Calculated properties

With HSE12s, we obtain for tetragonal NbW₇ [#123] an electronic density of states near the Fermi level (within about 0.4 eV) of 0.305 states/eV per atom.

With r2SCAN+rVV10, we obtain for monoclinic Fe₄Co₅Ni₇ [#10] an electronic density of states near the Fermi level (within about 0.4 eV) of 0.642 states/eV per atom, a spin polarization P close to the Fermi level of -59.12 % and a largest local spin magnetic moment μ_spin of 3.078 Bohr magnetons.

With LDA, we obtain for orthorhombic Na₂CoSe₂ [#72] (remark: not the ground state) an electronic density of states near the Fermi level (within about 0.4 eV) of 0.778 states/eV per atom, a spin polarization P close to the Fermi level of -31.55 % and a largest local spin magnetic moment μ_spin of 1.864 Bohr magnetons.

Calculations on the V_Ta⁰ defect (14-fold site) in tetragonal Ta₈Ir [#139] (supercell of 27 atoms) with PBEsol yield an electronic density of states near the Fermi level (within about 0.4 eV) of 0.977 states/eV per atom.

Calculations on trigonal SrAlSi₂ [#164] with HSE06 yield an electronic density of states near the Fermi level (within about 0.4 eV) of 0.135 states/eV per atom.

Calculations on Ir2Rh3NiPt [P-1] with vdW-DF3-opt2 yield an electronic density of states near the Fermi level (within about 0.4 eV) of 1.376 states/eV per atom.

Calculations on monoclinic Sr₃Pt₄Zn₄ [#12] with HSE06 yield an electronic density of states near the Fermi level (within about 0.4 eV) of 0.281 states/eV per atom.

With PBEsol, we obtain for monoclinic Mg₅Ag₅Zn₂ [#12] an electronic density of states near the Fermi level (within about 0.4 eV) of 0.303 states/eV per atom.

Calculations on Hf substituting for In in AuIn2 [Fm-3m] (12.5% Hf) with HSE06 yield an electronic density of states near the Fermi level (within about 0.4 eV) of 0.355 states/eV per atom.

With r2SCAN+SOC, we obtain for tetragonal Nb₇ReRh₈ [#139] (pair arrangement: intermediate) an electronic density of states near the Fermi level (within about 0.4 eV) of 0.728 states/eV per atom.

With OFR2, we obtain for a neutral Zr-on-Ti antisite (site 1 of 3) in Zr2Ti3NbN6 [Pm] (24-atom cell) an electronic density of states near the Fermi level (within about 0.4 eV) of 0.373 states/eV per atom.

Calculations on Bi substituting for Ge in Ni9Ge2As [P4/mmm] (1 in 8) with r2SCAN (remark: doubtful: the average over energy may be far from the value at the Fermi level itself, and can even change the other way) yield an electronic density of states near the Fermi level (within about 0.4 eV) of 0.666 states/eV per atom.

Calculations on a neutral Hf vacancy in YHfSb [P4/nmm] (24-atom cell) with MS-B86bl yield an electronic density of states near the Fermi level (within about 0.4 eV) of 0.769 states/eV per atom.

With MS-B86bl, we obtain for Nb2Sn4S6Se5Cl [P3m1] (far pair) (remark: doubtful: the average over energy may be far from the value at the Fermi level itself, and can even change the other way) an electronic density of states near the Fermi level (within about 0.4 eV) of 0.159 states/eV per atom.

Calculations on the V_Zr⁰ defect (site 2 of 2) in rhombohedral Hf₂Zr₂MoC₅ [#160] (supercell of 30 atoms) with HSEsol yield an electronic density of states near the Fermi level (within about 0.4 eV) of 0.330 states/eV per atom.

With vdW-DF-C09, we obtain for the V_Mg⁰ defect in trigonal Mg₃Y₃IrAgCu [#143] (supercell of 27 atoms) an electronic density of states near the Fermi level (within about 0.4 eV) of 0.751 states/eV per atom.